{"formula": "cubic aluminum antimonide", "case": "vanadium on the Al site", "xc": "DD-RSH-CAM", "nearest-neighbour V–Sb distance, charge state 0 [Å]": 2.70, "displacement of V from the lattice site in charge state 0 [Å]": 0.10, "nearest-neighbour V–Sb distance, charge state -1 [Å]": 2.74, "displacement of V from the lattice site in charge state -1 [Å]": 0.14}
{"formula": "GaAlSb2", "sg": "P-4m2", "case": "vanadium (V, which isn't a vacancy) on Ga's site, an ordered alloy", "xc": "r2SCAN+rVV10", "nearest-neighbour V–Sb distance, charge state 0 [Å]": 2.67, "displacement of V from the lattice site in charge state 0 [Å]": 0.05, "nearest-neighbour V–Sb distance, charge state -1 [Å]": 2.68, "displacement of V from the lattice site in charge state -1 [Å]": 0.18}